According to PBEsol, AgCdF3 (silver cadmium fluoride) (space group Pm-3m, no. 221) has a softest optical mode frequency at q = 0 (negative if unstable) of -127.6 cm⁻¹.

According to rev-vdW-DF2, Hf2ZrSnS8 (space group P2/m) has an E_form of -1.4 eV per atom.

At the LAK level, intermetallic HfRhAgSn (space group F-43m, no. 216) shows a density of states within about 0.2 eV of the Fermi energy of 0.171 states/eV per atom and a Fermi velocity averaged over the Fermi surface of 2.951 10⁵ m/s.

According to HSE06, Rb4NaH5 (rubidium sodium hydride) (space group R-3m, no. 166) has an E_form of -0.2 eV per atom.

At the r²SCAN level, intermetallic Sc4AgGa2In (space group R-3m, no. 166) (at a pressure of 4 GPa) shows a lattice parameter a of 4.762 Å, a cell parameter along the c axis of 23.45 Å, a D_calc of 5.861 g/cm^3, a mean NN distance of 2.863 Å, a shortest Sc–X distance (X in the first shell) of 2.841 Å and a longest Sc–neighbour distance in the first coordination sphere of 3.449 Å.

According to r²SCAN, TiZrCaBaO6 (space group P4mm, no. 99) has a computed lowest direct bandgap of 2.508 eV.

At the r²SCAN level, intermetallic Sr2Zn4Ga3Sn (space group P-4m2, no. 115) shows a density of states within about 0.2 eV of the Fermi energy of 0.341 states/eV per atom.

At the r²SCAN level, intermetallic Li2CaAg2Bi2 (space group R-3m, no. 166) shows a computed band gap of 0.0 eV.

At the HSE06 level, Rb2SrSn2Te4 (rubidium strontium tin telluride) (space group C2/m, no. 12) shows a computed lowest direct bandgap of 1.106 eV.

According to r²SCAN, intermetallic CeLi2In (space group P4/mmm, no. 123) has an E_form of -0.1 eV per atom.

According to SevenNet-0 (machine-learned potential), intermetallic Sc4Ag2CuAl (space group R-3m, no. 166) (remark: without LO-TO splitting) has a top zone-centre optical mode of 199 cm⁻¹.

According to rVV10, MoW3Te8 (space group Cc) has an atomic volume of 27 Å3/atom.

According to PBEsol, InYS2 (indium yttrium sulfide) (space group Cmme, no. 67) has a D_calc of 5.185 g/cm^3, a mean NN distance of 2.868 Å, a lattice parameter a of 6.904 Å, a cell length b of 14.31 Å, a cell parameter along the c axis of 3.473 Å and a mean Y-site bond distance (CN = 2) of 2.861 Å.

At the HSE06 level, Al4CdAs2P2S (space group Pm, no. 6) ((001)-plane biaxial strain: +1.5%) shows a computed lowest direct bandgap of 2.397 eV, a strain energy of 4.921 meV/atom and a mean in-plane normal stress in the tension-positive convention of 2.378 GPa.

According to r2SCAN-L, Si2GeSn (space group P2/m, no. 10) ((010)-plane biaxial strain: +1.5%) has an atomic volume of 25 Å3/atom.

According to HSE06, ullmannite-type BiIrSe (uniaxial ε_[111] = +1.6%, ε_⊥ = 0) has a computed band gap of 1.1 eV.